Calculated properties

clean W(110), reaction [S]* + Mo(C6H6)2 → [S]Mo(C6H6)* + C6H6 at a full inhibitor layer of butanethiol (bound by BuSH → C4H9* + S* + ½ H2; 2.7 per nm²), cell footprint 1.48 nm² | r2SCAN+rVV10 (remark: not checked against measurements; a structure isn't fully relaxed) | energy of the separated products relative to the separated reactants: 1.27 eV
Al(Me-amd)(C2H5)2* dissociation into Al(Me-amd)(C2H5)* and C2H5* on Al/Ir-terminated IrAl(110), Me-amd: N,N'-dimethylacetamidinate | rev-vdW-DF2 | transition-state Al–C bond length for the bond being broken: 2.67 angstrom | magnitude of the TS imaginary frequency with the slab atoms held fixed: 47 1/cm | total net Bader charge of the adsorbed species in the TS geometry: 0.29 e | ΔZPE‡ (forward): -0.02 eV
Ru(0001) with 4.0×10¹⁴ Cl/cm² on its terrace, etch step *RuO3 + *Cl → RuO3Cl(g) (the Ru is an adatom, and takes Cl from the terrace), simulation cell with a 1.01 nm² cross-section parallel to the surface | RPBE//r2SCAN+rVV10 (remark: not checked against measurements; a structure isn't fully relaxed; the open-shell product is less sure) | product desorption energy, starting from its lowest-energy adsorption mode found: 3.15 eV
amorphous SiO2 with 4.1 OH per nm², reaction O-H* + Zr(NMe2)4 → O-Zr(NMe2)3* + HNMe2 (Zr(NMe2)4 = tetrakis(dimethylamido)zirconium) at a full inhibitor layer of bis(dimethylamino)dimethylsilane (bound by SiMe2(NMe2)2 + H* → SiC4H12N* + C2H7N; 2.1 per nm²), 1.45 nm² cell, gas at 10 Pa | transition-state theory on HSE06-D3(BJ)//r2SCAN+rVV10 (remark: not checked against measurements; one patch of a glass that a learned potential made; the slab has a lower form; with estimated vibrations) | log10 of the net rate per site in s⁻¹ at 150 °C, ignoring competing reactions: -5.0 | log10 of the net rate per site in s⁻¹ at 250 °C, ignoring competing reactions: -5.1 | log10 of the net rate per site in s⁻¹ at 350 °C, ignoring competing reactions: -5.0
H-transfer step from adsorbed SiH3Cl to the Mo(111) surface, SiH3Cl* → SiH2Cl* + H* | RPBE//rev-vdW-DF2 (remark: it probably has a faster way to split) | intrinsic activation energy of the surface step, from the adsorbed reactant: 0.03 eV | apparent activation energy relative to the gas-phase reactant: -1.12 eV
association complex formed by InF3 and SiH2Cl2 in the gas phase before they exchange ligands to yield InClF2 and SiH2ClF, singlet spin state | ωB97M-V//ωB97X-D3(BJ) (remark: not checked against measurements) | enthalpy relative to the separated reactants at 298 K: -60.6 kJ mol⁻¹
otherwise hydrogen-covered silicon (110) surface, reaction SiH3Cl(g) → SiH3* + Cl* (dissociative adsorption) at two top atoms that surface each other across a trough (bare Si and bare Si), cell cross-section 1.25 nm² parallel to the surface | r2SCAN+rVV10 (remark: not checked against measurements) | reactant adsorption energy (negative if bound): -0.24 eV | reaction energy ΔE, separated reactants → product: -2.34 eV
amorphous Al2O3 film surface with an areal OH density of 7.2/nm², benzaldehyde adsorbed, cell footprint 1.11 nm² | r2SCAN+rVV10 (remark: not checked against measurements; one patch of a glass that a learned potential made; the slab has a lower form) | energy change on adsorption of the intact molecule (negative if bound): -1.22 eV
bare TiN(100), ordered monolayer of the phosphonic acid C10H6F17O3P (R-PO(OH)2 → RPO3* + H2, R = 1H,1H,2H,2H-perfluorodecyl), 3.2 molecules per nm², 2 per cell | BEEF-vdW on rev-vdW-DF2 geometries (remark: not checked against measurements) | reaction energy per molecule relative to the uncoated surface and gas-phase molecules (negative = favorable): -3.69 eV | φ (uncoated substrate): 3.14 eV
zinc blende GaN with Sc on 16.7% of the cation sites, stress-free, one quasi-random Ga40Sc8N48 cell | DFT-r2SCAN (remark: not checked against measurements) | energy above the wurtzite phase: 45.1 meV per formula unit
InMe3 adsorbed on amorphous Si3N4 with 4.3 NH2 and 4.3 NH per nm², coverage 0.86 per nm², intact | rev-vdW-DF2//r2SCAN+rVV10 (remark: not checked against measurements; one small patch, and a learned potential made the glass; the surface is metastable, as it has a lower form; at best metastable, as a reacted form is lower in r2SCAN+rVV10) | E_ad (negative values indicate attraction to the surface): -1.04 eV
HNEtMe adsorbed on a free monolayer of MoS2, coverage 0.72 × 10¹⁴ cm⁻², molecular state | ωB97M-V//r2SCAN+rVV10 (remark: not checked against measurements) | E_ad (negative values indicate attraction to the surface): -0.46 eV